Relaxed structures from a DFT study of C on O's site next to W on Hf's site in HfZrO4 (Pc)

They can include metastable forms and reference structures, such as a clean host or a free molecule. Learned potentials proposed many of the starting structures, and made any amorphous part.

A periodic cell (CHf23O95WZr24, charge -2), relaxed in DD-r2SCAN (20.5% exact exchange):
144
Lattice="-5.2573 -10.0683 5.0593 -5.2122 5.0342 -10.1186 5.2723 -5.0342 -10.1186" pbc="T T T"
Zr -0.11 -1.188 -17.697
O -1.35 -4.862 -16.473
O -1.347 0.181 -16.427
O -3.271 -2.866 -15.853
O -0.679 -2.195 -15.906
Hf -2.4 -6.198 -15.184
Hf 0.219 -3.878 -15.216
Hf -2.383 -1.165 -15.153
O -1.172 -4.83 -13.972
O -3.803 -5.238 -13.918
O -3.768 -0.183 -13.894
O -1.134 0.162 -13.88
O 0.758 -2.836 -13.504
O -4.531 -7.914 -13.36
O -1.897 -7.252 -13.448
O -4.534 -2.856 -13.373
O -1.87 -2.162 -13.318
Zr -2.768 -3.864 -12.654
Zr -2.738 -8.882 -12.637
Zr -5.382 -6.218 -12.639
Zr -0.153 -6.161 -12.602
Zr 2.458 -3.879 -12.63
Zr -0.052 -1.275 -12.552
Zr -2.712 1.152 -12.623
O -1.642 -5.088 -11.558
O -4.001 -10.27 -11.362
O -1.385 -9.911 -11.375
O -4.115 -5.199 -11.358
O 3.933 -4.799 -11.385
O -3.988 -0.195 -11.376
O -1.364 0.124 -11.343
C 1.202 -5.116 -11.245
O 1.849 -2.569 -11.056
O -3.332 -7.891 -10.849
O -0.719 -7.283 -10.827
O -5.941 -7.229 -10.822
O -3.309 -2.87 -10.816
O -5.934 -2.177 -10.843
O -3.287 2.166 -10.813
O -0.615 -2.293 -10.749
Hf -2.431 -11.257 -10.1
Hf -5.054 -8.922 -10.107
Hf 0.203 -8.896 -10.1
Hf -2.445 -6.213 -10.12
Hf 2.827 -6.161 -10.112
Hf -5.069 -3.855 -10.112
Hf -2.385 -1.23 -10.101
Hf -5.036 1.171 -10.132
W 0.578 -3.862 -10.022
O -1.111 -4.818 -8.971
O -1.183 -9.872 -8.852
O -3.793 -5.211 -8.853
O 4.075 -4.861 -8.859
O -3.796 -0.202 -8.881
O -6.421 0.181 -8.881
O -3.78 -10.24 -8.84
O -6.416 -4.857 -8.845
O -1.176 0.184 -8.846
O 1.425 -5.345 -8.712
O -1.878 -12.227 -8.321
O -4.515 -7.879 -8.325
O 0.687 -7.944 -8.261
O -7.141 -7.204 -8.287
O -1.91 -7.164 -8.279
O 3.343 -7.21 -8.282
O -4.52 -2.875 -8.308
O -7.14 -2.178 -8.335
O -1.929 -2.13 -8.256
O -4.527 2.151 -8.322
O 0.658 -2.921 -8.112
Zr -0.144 -11.249 -7.586
Zr -2.762 -8.867 -7.582
Zr 2.477 -8.882 -7.588
Zr -5.365 -6.205 -7.578
Zr -0.149 -6.187 -7.596
Zr -7.993 -3.855 -7.579
Zr -2.727 -3.86 -7.615
Zr 2.465 -3.855 -7.625
Zr -5.374 -1.181 -7.609
Zr -2.753 1.166 -7.61
Zr -0.14 -1.171 -7.546
O 1.237 -10.253 -6.313
O -4.016 -10.145 -6.312
O -1.376 -9.854 -6.313
O -9.223 -5.235 -6.308
O -3.998 -5.207 -6.312
O 1.245 -5.237 -6.262
O -6.618 -4.843 -6.308
O -1.372 -4.831 -6.345
O -3.996 -0.203 -6.342
O -1.391 0.19 -6.311
O -5.947 -7.224 -5.784
O -3.308 -2.861 -5.762
O -8.572 -2.849 -5.789
O -5.941 -2.186 -5.804
O -3.313 2.179 -5.822
O -0.699 -12.226 -5.743
O -3.324 -7.849 -5.748
O -0.702 -7.197 -5.737
O 1.934 -2.855 -5.73
O -0.694 -2.159 -5.711
Hf 0.191 -13.928 -5.061
Hf 0.194 -8.88 -5.061
Hf -7.673 -6.2 -5.056
Hf -2.429 -6.18 -5.053
Hf 0.216 -3.855 -5.054
Hf -2.413 -11.18 -5.049
Hf -5.066 -8.883 -5.039
Hf -5.049 -3.84 -5.04
Hf -2.441 -1.172 -5.05
O -3.826 -10.263 -3.784
O -1.198 -9.834 -3.782
O -9.049 -5.218 -3.794
O -3.814 -5.212 -3.789
O -6.426 -4.868 -3.8
O -1.189 -4.831 -3.81
O -3.836 -0.19 -3.819
O -1.199 0.176 -3.803
O -1.936 -12.196 -3.264
O -7.155 -7.209 -3.264
O -4.55 -7.907 -3.232
O -1.946 -7.169 -3.225
O -4.548 -2.865 -3.233
O 0.714 -2.879 -3.221
O -1.926 -2.152 -3.228
Zr -2.777 -8.876 -2.511
Zr -5.397 -6.208 -2.516
Zr -0.151 -6.195 -2.535
Zr -2.79 -3.827 -2.507
Zr -0.147 -1.176 -2.524
O -4.023 -5.225 -1.252
O -1.394 -4.842 -1.27
O -4.035 -10.246 -1.237
O -1.45 -9.886 -1.24
O -3.343 -7.881 -0.697
O -5.954 -7.22 -0.708
O -3.312 -2.889 -0.651
O -0.708 -2.17 -0.716
Hf -2.452 -11.255 0.019
Hf -5.082 -8.895 0.018
Hf -2.452 -6.193 -0.009
O -3.827 -10.254 1.274
O -3.828 -5.247 1.269
O -4.556 -7.914 1.825

A periodic cell (CHf23O95WZr24), relaxed in r2SCAN:
144
Lattice="-5.2808 -10.1022 5.078 -5.2348 5.0511 -10.1561 5.2962 -5.0511 -10.1561" pbc="T T T"
Zr -0.1 -1.179 -17.763
O -1.36 -4.867 -16.498
O -1.37 0.191 -16.489
O -0.674 -2.186 -15.939
Hf -2.418 -6.221 -15.237
Hf 0.224 -3.868 -15.236
Hf -2.421 -1.178 -15.241
O -3.797 -5.24 -13.956
O -1.174 -4.84 -13.982
O -3.8 -0.188 -13.972
O -1.166 0.188 -13.965
O -4.53 -7.932 -13.408
O -1.899 -7.215 -13.435
O -4.535 -2.879 -13.422
O 0.74 -2.871 -13.418
O -1.907 -2.164 -13.418
Zr -2.729 -8.905 -12.659
Zr -5.387 -6.236 -12.692
Zr -0.123 -6.221 -12.734
Zr -2.755 -3.861 -12.69
Zr 2.528 -3.858 -12.688
Zr -0.118 -1.177 -12.69
Zr -2.754 1.183 -12.69
O -4.021 -10.282 -11.402
O -1.398 -9.969 -11.39
O 1.265 -5.27 -11.418
O -4.021 -5.23 -11.405
O -1.38 -4.864 -11.418
O 3.896 -4.86 -11.409
O -4.014 -0.186 -11.413
O -1.379 0.186 -11.409
O -3.338 -7.892 -10.86
O -5.959 -7.24 -10.864
O -3.323 -2.86 -10.861
O 1.946 -2.873 -10.863
O -5.952 -2.193 -10.868
O -0.687 -2.198 -10.869
O -3.32 2.195 -10.859
C -0.649 -7.403 -10.815
W 0.169 -8.836 -10.151
Hf 0.203 -3.89 -10.167
Hf -2.426 -1.179 -10.152
Hf -5.057 1.175 -10.154
Hf -2.434 -11.283 -10.143
Hf -5.069 -8.925 -10.148
Hf -2.461 -6.199 -10.142
Hf 2.845 -6.227 -10.146
Hf -5.073 -3.872 -10.149
O -3.798 -10.275 -8.88
O -1.129 -9.841 -8.922
O 1.439 -5.261 -8.891
O -3.834 -5.229 -8.871
O -6.45 -4.868 -8.884
O 4.083 -4.87 -8.889
O -1.191 -4.848 -8.894
O -3.805 -0.187 -8.889
O -6.428 0.184 -8.888
O -1.177 0.185 -8.883
O 0.671 -8.022 -8.368
O -7.154 -2.197 -8.352
O -1.908 -12.234 -8.322
O -4.568 -7.935 -8.327
O -7.189 -7.22 -8.335
O -1.979 -7.156 -8.25
O 3.333 -7.216 -8.318
O -4.542 -2.879 -8.34
O 0.709 -2.894 -8.344
O -1.916 -2.165 -8.334
O -4.552 2.172 -8.34
Zr -0.102 -11.274 -7.623
Zr -2.771 -8.899 -7.598
Zr 2.51 -8.945 -7.623
Zr -5.405 -6.233 -7.601
Zr -0.152 -6.241 -7.639
Zr -8.031 -3.875 -7.608
Zr -2.766 -3.865 -7.609
Zr 2.49 -3.873 -7.616
Zr -5.388 -1.188 -7.61
Zr -0.13 -1.189 -7.61
Zr -2.761 1.181 -7.613
O -1.388 -9.918 -6.352
O -4.025 -10.292 -6.33
O 1.24 -10.287 -6.311
O -9.288 -5.244 -6.322
O -4.02 -5.241 -6.316
O 1.231 -5.245 -6.346
O -6.657 -4.863 -6.321
O -1.379 -4.863 -6.341
O -4.022 -0.184 -6.334
O -1.394 0.183 -6.33
O -0.697 -12.292 -5.782
O -3.338 -7.919 -5.763
O 1.918 -7.905 -5.815
O -5.971 -7.243 -5.779
O -0.703 -7.244 -5.796
O -8.602 -2.854 -5.794
O -3.329 -2.857 -5.799
O 1.924 -2.86 -5.794
O -5.967 -2.191 -5.787
O -0.702 -2.189 -5.775
O -3.339 2.2 -5.795
Hf 0.197 -13.973 -5.068
Hf -2.437 -11.28 -5.084
Hf -5.08 -8.93 -5.069
Hf 0.187 -8.923 -5.075
Hf -7.707 -6.222 -5.061
Hf -2.44 -6.222 -5.079
Hf -5.069 -3.872 -5.066
Hf 0.189 -3.883 -5.08
Hf -2.445 -1.175 -5.07
O -3.827 -10.3 -3.808
O -1.198 -9.917 -3.818
O -9.079 -5.227 -3.794
O -3.818 -5.25 -3.779
O -6.445 -4.855 -3.788
O -1.203 -4.852 -3.81
O -3.816 -0.158 -3.819
O -1.193 0.195 -3.807
O -1.935 -12.275 -3.261
O -4.575 -7.941 -3.253
O -7.197 -7.216 -3.251
O -1.928 -7.223 -3.27
O 0.695 -2.886 -3.256
O -4.525 -2.846 -3.308
O -1.94 -2.154 -3.235
Zr -2.787 -8.917 -2.544
Zr -5.418 -6.236 -2.511
Zr -0.156 -6.232 -2.536
Zr -2.788 -3.86 -2.519
Zr -0.145 -1.18 -2.532
O -4.037 -10.283 -1.253
O -1.417 -9.908 -1.255
O -1.425 -4.884 -1.26
O -4.13 -5.118 -1.227
O -3.373 -7.867 -0.738
O -5.99 -7.26 -0.695
O -0.729 -2.201 -0.712
O -3.314 -2.935 -0.592
Hf -2.46 -11.279 0.001
Hf -5.091 -8.932 0.005
Hf -2.458 -6.226 0.024
O -3.842 -10.298 1.271
O -3.792 -5.331 1.335
O -4.582 -7.953 1.828

A periodic cell (CHf23O95WZr24, charge -1, net moment 1 μB), relaxed in r2SCAN:
144
Lattice="-5.2808 -10.1022 5.078 -5.2348 5.0511 -10.1561 5.2962 -5.0511 -10.1561" pbc="T T T"
Zr -0.082 -1.219 -17.742
O -1.466 -4.98 -16.583
O -1.361 0.156 -16.477
O -0.666 -2.259 -15.933
Hf -2.421 -6.215 -15.247
Hf -2.414 -1.194 -15.224
W 0.376 -3.697 -14.978
O -1.171 -4.842 -14.05
O -3.802 -5.239 -13.967
O -3.817 -0.191 -13.984
O -1.189 0.231 -13.971
O -4.532 -7.931 -13.408
O -1.904 -7.198 -13.403
O -4.552 -2.891 -13.412
C 0.722 -2.899 -13.407
O -1.972 -2.097 -13.356
Zr -2.747 -8.906 -12.68
Zr -5.374 -6.226 -12.687
Zr -0.119 -6.202 -12.733
Zr -2.746 -3.853 -12.716
Zr 2.553 -3.907 -12.671
Zr -0.149 -1.087 -12.661
Zr -2.768 1.189 -12.706
O -1.354 -4.843 -11.453
O -4.021 -10.267 -11.395
O -1.397 -9.922 -11.394
O 1.281 -5.266 -11.407
O -3.998 -5.226 -11.414
O 3.927 -4.889 -11.381
O -4.01 -0.197 -11.426
O -1.396 0.224 -11.392
O -3.323 -7.891 -10.857
O -5.951 -7.236 -10.857
O -0.687 -7.234 -10.87
O -5.954 -2.196 -10.882
O -3.324 2.195 -10.884
O -3.309 -2.867 -10.848
O 2.003 -2.904 -10.775
O -0.673 -2.154 -10.818
Hf 0.196 -8.919 -10.152
Hf -2.415 -6.203 -10.173
Hf 0.229 -3.862 -10.179
Hf -5.064 1.16 -10.174
Hf -2.452 -11.281 -10.123
Hf -5.06 -8.913 -10.149
Hf 2.847 -6.24 -10.138
Hf -5.058 -3.863 -10.143
Hf -2.429 -1.177 -10.149
O -3.813 -10.25 -8.867
O -1.183 -9.905 -8.877
O -3.811 -5.24 -8.891
O 1.454 -5.245 -8.888
O -6.443 -4.866 -8.888
O 4.099 -4.874 -8.864
O -1.177 -4.847 -8.916
O -3.822 -0.197 -8.895
O -6.443 0.19 -8.916
O -1.178 0.184 -8.884
O -7.177 -2.188 -8.363
O -4.548 2.172 -8.394
O -1.908 -12.274 -8.329
O -4.561 -7.928 -8.319
O 0.698 -7.933 -8.337
O -7.193 -7.207 -8.327
O -1.928 -7.201 -8.345
O 3.348 -7.222 -8.32
O -4.559 -2.881 -8.322
O 0.713 -2.895 -8.319
O -1.929 -2.153 -8.315
Zr -0.138 -11.288 -7.611
Zr -2.759 -8.898 -7.597
Zr 2.501 -8.935 -7.609
Zr -5.402 -6.226 -7.609
Zr -0.134 -6.223 -7.633
Zr -8.027 -3.863 -7.611
Zr -2.777 -3.86 -7.619
Zr 2.51 -3.882 -7.613
Zr -0.128 -1.186 -7.614
Zr -5.402 -1.146 -7.566
Zr -2.791 1.164 -7.62
O -1.386 -4.858 -6.352
O -4.025 -10.277 -6.307
O 1.193 -10.28 -6.327
O -1.409 -9.918 -6.325
O -9.283 -5.251 -6.325
O -4.021 -5.241 -6.334
O 1.244 -5.248 -6.342
O -6.657 -4.866 -6.327
O -3.997 -0.188 -6.316
O -1.377 0.205 -6.334
O -3.367 2.253 -5.897
O -0.696 -12.299 -5.774
O -3.338 -7.902 -5.772
O 1.925 -7.92 -5.771
O -5.962 -7.232 -5.773
O -0.711 -7.24 -5.802
O -8.605 -2.866 -5.794
O -3.327 -2.878 -5.771
O 1.941 -2.871 -5.777
O -5.967 -2.213 -5.77
O -0.695 -2.187 -5.788
Hf 0.197 -13.99 -5.065
Hf -2.439 -11.286 -5.058
Hf -5.079 -8.913 -5.052
Hf 0.172 -8.925 -5.078
Hf -7.712 -6.233 -5.07
Hf -2.444 -6.211 -5.083
Hf -5.077 -3.881 -5.065
Hf 0.188 -3.883 -5.093
Hf -2.445 -1.171 -5.099
O -3.823 -10.29 -3.795
O -1.195 -9.916 -3.803
O -3.831 -5.252 -3.804
O -9.083 -5.238 -3.794
O -6.464 -4.858 -3.796
O -1.203 -4.859 -3.826
O -3.822 -0.269 -3.801
O -1.191 0.18 -3.809
O -7.193 -7.231 -3.267
O -1.937 -7.221 -3.272
O 0.691 -2.891 -3.269
O -1.935 -2.169 -3.256
O -1.928 -12.264 -3.228
O -4.57 -7.939 -3.237
O -4.58 -2.901 -3.236
Zr -2.776 -8.917 -2.527
Zr -5.43 -6.236 -2.52
Zr -0.156 -6.232 -2.549
Zr -2.792 -3.861 -2.534
Zr -0.145 -1.192 -2.532
O -1.402 -9.911 -1.251
O -1.413 -4.877 -1.276
O -4.032 -10.297 -1.249
O -4.053 -5.239 -1.249
O -3.357 -7.91 -0.709
O -5.999 -7.24 -0.688
O -3.343 -2.877 -0.685
O -0.727 -2.216 -0.724
Hf -2.459 -11.275 0.004
Hf -5.091 -8.928 0.002
Hf -2.455 -6.225 0.006
O -3.842 -10.293 1.272
O -3.847 -5.25 1.273
O -4.585 -7.941 1.822

A periodic cell (CHf23O95WZr24, charge -2), relaxed in r2SCAN:
144
Lattice="-5.2808 -10.1022 5.078 -5.2348 5.0511 -10.1561 5.2962 -5.0511 -10.1561" pbc="T T T"
Zr -0.108 -1.193 -17.765
O -1.359 -4.878 -16.53
O -1.351 0.181 -16.485
O -0.681 -2.207 -15.963
O -3.285 -2.873 -15.908
Hf 0.221 -3.892 -15.276
Hf -2.409 -6.219 -15.242
Hf -2.391 -1.168 -15.214
O -3.814 -5.258 -13.969
O -1.172 -4.844 -14.022
O -3.78 -0.186 -13.946
O -1.134 0.166 -13.93
O 0.756 -2.853 -13.552
O -1.908 -7.272 -13.495
O -4.553 -7.944 -13.411
O -4.557 -2.868 -13.422
O -1.881 -2.166 -13.371
Zr -2.748 -8.913 -12.688
Zr -5.404 -6.239 -12.689
Zr -0.15 -6.181 -12.651
Zr -2.778 -3.875 -12.704
Zr 2.471 -3.894 -12.682
Zr -2.722 1.155 -12.671
Zr -0.052 -1.28 -12.603
O -1.646 -5.1 -11.594
O -4.019 -10.306 -11.401
O -1.392 -9.943 -11.413
O -4.133 -5.219 -11.396
O 3.948 -4.813 -11.425
O -4.01 -0.196 -11.415
O -1.373 0.12 -11.381
C 1.207 -5.134 -11.284
O 1.859 -2.58 -11.092
O -3.346 -7.917 -10.888
O -5.966 -7.256 -10.859
O -0.719 -7.305 -10.862
O -3.323 -2.877 -10.855
O -5.96 -2.187 -10.881
O -3.302 2.175 -10.85
O -0.616 -2.312 -10.787
Hf -2.458 -6.235 -10.162
Hf 2.844 -6.18 -10.153
Hf -5.09 -3.867 -10.152
Hf -5.058 1.175 -10.172
Hf -2.44 -11.295 -10.141
Hf -5.076 -8.954 -10.149
Hf 0.206 -8.924 -10.138
W 0.581 -3.871 -10.057
Hf -2.396 -1.235 -10.138
O -1.112 -4.829 -9.01
O -3.794 -10.28 -8.873
O -1.185 -9.902 -8.885
O -3.804 -5.231 -8.886
O -6.439 -4.87 -8.877
O 4.099 -4.878 -8.894
O -3.809 -0.206 -8.915
O -6.444 0.184 -8.913
O -1.177 0.187 -8.879
O 1.43 -5.37 -8.748
O -1.893 -12.266 -8.35
O -4.539 -7.908 -8.357
O -7.175 -2.183 -8.365
O -4.551 2.155 -8.353
O 0.686 -7.974 -8.291
O -7.176 -7.225 -8.317
O -1.923 -7.185 -8.311
O 3.354 -7.232 -8.313
O -4.544 -2.886 -8.339
O -1.939 -2.136 -8.289
O 0.657 -2.931 -8.147
Zr 2.477 -3.867 -7.659
Zr -0.144 -11.286 -7.616
Zr -2.774 -8.898 -7.613
Zr 2.489 -8.912 -7.618
Zr -5.387 -6.227 -7.609
Zr -0.151 -6.208 -7.628
Zr -8.027 -3.868 -7.609
Zr -2.739 -3.873 -7.646
Zr -5.398 -1.185 -7.64
Zr -0.139 -1.173 -7.574
Zr -2.764 1.17 -7.641
O -1.38 -4.846 -6.367
O -4.016 -0.205 -6.362
O 1.239 -10.289 -6.333
O -4.037 -10.18 -6.334
O -1.385 -9.885 -6.333
O -9.267 -5.254 -6.328
O 1.249 -5.255 -6.284
O -4.019 -5.225 -6.332
O -6.65 -4.86 -6.328
O -1.399 0.192 -6.331
O -0.702 -12.269 -5.761
O -3.339 -7.873 -5.767
O -5.974 -7.253 -5.804
O -0.705 -7.223 -5.756
O -8.609 -2.856 -5.807
O -3.323 -2.868 -5.782
O 1.939 -2.858 -5.751
O -5.967 -2.196 -5.822
O -3.327 2.188 -5.839
O -0.698 -2.17 -5.73
Hf 0.194 -13.975 -5.082
Hf -2.42 -11.218 -5.067
Hf -5.086 -8.914 -5.059
Hf 0.196 -8.909 -5.082
Hf -7.706 -6.221 -5.077
Hf -2.438 -6.2 -5.075
Hf -5.069 -3.853 -5.061
Hf 0.22 -3.867 -5.075
Hf -2.45 -1.176 -5.072
O -3.839 -10.301 -3.798
O -1.198 -9.863 -3.796
O -9.084 -5.239 -3.808
O -3.826 -5.232 -3.802
O -6.45 -4.882 -3.814
O -1.19 -4.843 -3.825
O -3.849 -0.195 -3.833
O -1.2 0.18 -3.817
O -1.944 -12.231 -3.276
O -7.191 -7.23 -3.275
O -4.574 -7.936 -3.244
O -1.958 -7.191 -3.239
O -4.572 -2.877 -3.245
O 0.714 -2.891 -3.234
O -1.938 -2.156 -3.241
Zr -2.787 -8.906 -2.523
Zr -5.419 -6.228 -2.528
Zr -0.151 -6.215 -2.548
Zr -2.802 -3.839 -2.518
Zr -0.146 -1.18 -2.537
O -4.044 -5.242 -1.252
O -1.404 -4.857 -1.271
O -4.055 -10.28 -1.237
O -1.458 -9.917 -1.241
O -3.358 -7.904 -0.698
O -5.98 -7.247 -0.708
O -3.328 -2.892 -0.653
O -0.712 -2.18 -0.718
Hf -2.46 -11.293 0.017
Hf -5.102 -8.924 0.016
Hf -2.461 -6.213 -0.012
O -3.839 -10.29 1.279
O -3.841 -5.268 1.275
O -4.58 -7.943 1.832
